Simulation summary

Crystal  Symmetry  Case  Method  Remark  Sole stable charge state [e]
Zn₄SeS₃  P4̄3m  O_Se, ordered phase of the alloy  HSE06  -  0.00
baddeleyite (ZrO₂)  -  Hf_Zr  HSE06  a further charge may be stable  0.00
GeAsSe  Pnna  Te_Se  r²SCAN+rVV10 with HSE06 band edges  a further charge may be stable  0.00
wurtzite CdSe  P63mc  Ca on Cd's site  r²SCAN+rVV10 with HSE06 band edges  -  0.00
Al₈SbAs₇  F4̄3m  P_As, ordered alloy, 24g site, 4 Al neighbours at a mean 2.47 Å  HSE06  -  0.00
Al₃InP₄  P4̄3m  Ga_Al, ordered phase of the alloy  DD-RSH-CAM  -  0.00
AlGaSb₂  P4̄m2  In_Al, ordered phase of the alloy  DD-RSH-CAM  -  0.00
galena (PbS)  -  Ptᵢ  r²SCAN+rVV10 with HSE06 band edges  a lower state may be missing; a further charge may be stable; this method missed its lab check  0.00
Al2SbAs  P-4m2  N on Sb's site, an ordered alloy  r²SCAN+rVV10 with HSE06 band edges  -  0.00
Al₃InAs₄  P4̄3m  B_In, ordered phase of the alloy  HSE06  -  0.00
alpha-GeSe  Pnma  interstitial Li  DD-RSH-CAM  the carriers may be the host's own; a lower state may be missing; a further charge may be stable; this method missed its lab check  1
α-Ga₂O₃  -  Sc_Ga  DD-RSH-CAM  a further charge may be stable  0.00